Computed values

CoGaMn4 [P42/mmc], (110) face
functional: r²SCAN
surface energy: 1.70 J/m²

Br4RbTl [I41/a]
functional: r2SCAN+rVV10
bulk modulus: 14 GPa

As2Au2CaSr [P-3m1]
functional: r2SCAN+rVV10
bulk modulus: 69 GPa

Fe3Nb5 [Cmmm]
functional: r²SCAN
formation energy: 0.09 eV per atom

Li2CoCrO4 [R-3m]
functional: r2SCAN+U
net magnetic moment: 0.00 μB per atom

MnO5V2 [C2/c]
functional: HSE
mean altermagnetic splitting in HSE06: 0.068 eV

AlNi4Si3 [P-6m2]
functional: r²SCAN
volume: 11.8 Å³ per atom

MgRu2Se5 [Pmn21]
functional: PET-MAD, harmonic, on a structure that the potential relaxed and DFT didn't
lowest optical phonon at Γ (negative if imaginary) by a learned potential: 15 cm⁻¹
highest phonon at Γ without the LO shift by a learned potential: 327 cm⁻¹
lowest phonon among the waves that double the cell (negative if imaginary) by a learned potential: 6 cm⁻¹
most imaginary phonon (negative, or 0 if there is none) by a learned potential: 0 cm⁻¹
top of the phonon spectrum by a learned potential: 335 cm⁻¹
mean phonon frequency by a learned potential: 188 cm⁻¹

MnSiTi [Pnma]
functional: the RPA on formation and cohesion (on r2SCAN's orbitals)
cohesive energy by the RPA: 4.42 eV per atom

CaMn8Fe15O32 [P-1]
functional: r2SCAN+U
largest atomic moment: 4.17 μB
magnetisation: 0.82 T
size of the spin polarisation at Fermi level: 100 %
lead of parallel spins over the best other order: -207 meV per magnetic atom

Sm2Nb2O7 [R3m]
functional: r²SCAN
remark: 4f levels left out
theoretical band gap: 0.41 eV

AuPTi [Pm]
functional: r2SCAN+rVV10
net magnetic moment: 0.00 μB per atom

orthorhombic Gd2O5Ti
functional: r²SCAN
density: 6.60 g/cm³
cohesive energy: 7.03 eV/atom

AuF3Mn [P1]
functional: r2SCAN+U
formation energy: -2.17 eV per atom

Ba2SnO3 [P63/mcm]
functional: r²SCAN
net magnetic moment: 0.00 μB per atom

Fe2MgO12Si4 [P-1]
functional: r2SCAN+U+rVV10
volume: 11.7 Å³ per atom